Simulation summary

## reduced-density amorphous InGaZnO4 (ρ = 5.24 g cm⁻³), O atom (bonded to 1 Ga and 2 Zn; 3.43 Å from the defect) at an O vacancy (charge 0; the missing O was bonded to 2 In and 1 Zn; nearest metals In at 1.8 Å, Zn at 2.1 Å, In at 2.5 Å, Ga at 3.1 Å and Ga at 3.6 Å)
DFT (r2SCAN) results
remark: not checked against measurements; a learned potential made the glass; with the core hole its sign may differ
initial-state O 1s binding-energy shift (relative to its element's mean in the defect-free film): -0.41 eV
initial-state O 1s binding-energy shift (relative to the same atom without the defect): -0.03 eV

## amorphous Si3N4 with 4.3 NH2 and 4.3 NH per nm², reaction [C6H4N3]* + Ru(EtCp)2 → EtCp* + [C6H4N3]Ru(EtCp) (Ru(EtCp)2 = bis(ethylcyclopentadienyl)ruthenium) at a full inhibitor layer of benzotriazole (bound by benzotriazole + NH2* → C6H4N3* + NH3; 3.4 per nm²), 1.16 nm² cell
optB88-vdW//r2SCAN+rVV10 results
remark: not checked against measurements; from a constrained structure, not a true saddle; its edge-sharing tetrahedra may be unusually reactive; one patch of a glass that a learned potential made; the slab has a lower form
transition-state energy (relative to the separated reactants): 7.45 eV
activation barrier (from the adsorbed state): 8.38 eV

## a-SiO2 with 4.1 OH/nm², etch step (*O)3Si(OH) + HF(g) → (*O)3SiF + H2O(g) (HF replacing OH), Si site with initial Si–O bond lengths of 1.60, 1.63, 1.64 and 1.64 Å, cell area 1.45 nm²
r2SCAN+rVV10 results
remark: one patch of a glass that a learned potential made; one site of one small amorphous model; the surface is metastable, as it has a lower form
length of the new Si-F bond in the product: 1.57 Å

## clean (0001) surface of ruthenium, tetrakis(tert-butoxo)hafnium adsorbed on a full inhibitor layer of (dimethylamino)trimethylsilane (bound by SiMe3(NMe2) → SiC5H14N* + ½ H2; 1.9 per nm²), slab cell with a surface area of 1.57 nm²
transition-state theory on optB88-vdW//r2SCAN+rVV10 results
remark: not checked against measurements; with estimated vibrations
log10 of the rate constant of molecular desorption in s⁻¹ (150 °C): 12.7

## F-terminated m-HfO2(-111) (18.3 F nm⁻²), ligand transfer F* + AlCl(CH3)2 → CH3* + AlFCl(CH3), which hands CH3 to a top Hf atom (originally bonded to 5 F and 3 O; already with 1 CH3 in place of as many F), A = 1.31 nm² per surface cell
transition-state theory on ωB97M-V//r2SCAN+rVV10 results
remark: r2SCAN+rVV10 missed its lab check on barriers; a higher saddle may lie on the way; a lower path may exist; a surface atom is also pulled from its site; the barrier may be largely the molecule's release from another site; the products lie above the transition state; the starting surface has a lower form; the surface is metastable, as it has a lower form
log10 of the rate of crossing the barrier in s⁻¹ (from the gas at 1 Torr, per free site, 350 °C): -1.3
log10 of the rate constant of crossing the barrier in s⁻¹ (from the adsorbed state, 150 °C): -5.4
log10 of the rate constant of crossing the barrier in s⁻¹ (from the adsorbed state, 250 °C): -2.0
log10 of the rate constant of crossing the barrier in s⁻¹ (from the adsorbed state, 350 °C): 0.3

## Si(100)-(2×1) with H-Si-Si-H surface dimers (one H per dimer atom), reaction Si-H* + MoO2Cl2 → Si-MoO2Cl* + HCl (with one of its O inserted into a bond of the surface), slab cell with a surface area of 1.18 nm²
rev-vdW-DF2//r2SCAN+rVV10 results
remark: r2SCAN+rVV10 missed its lab check on barriers; a spin crossing wasn't calculated; a structure isn't fully relaxed; other bonds change too; the saddle may be that of another motion
transition-state energy (relative to the separated reactants): 0.71 eV
largest barrier from a minimum on the path itself: 1.19 eV

## BBB_ads on molybdenum (110)
r2SCAN+rVV10//rev-vdW-DF2 results
remark: the same calculation in rev-vdW-DF2 missed its lab check
formation energy (against BH3(g) and H2(g)): -4.10 eV

## surface of amorphous Al2O3, initially clean, on which O atoms at an areal density of 7.2 nm⁻² have each been replaced with 2 F, A = 1.11 nm² per surface cell
r2SCAN+rVV10 results
remark: a rebuilt layer, which a real surface needn't reach; one patch of a glass that a learned potential made; the slab may be too thin
highest occupied level of the slab's upper half (relative to vacuum): -8.60 eV
lowest unoccupied level of the slab's upper half (relative to vacuum): -3.77 eV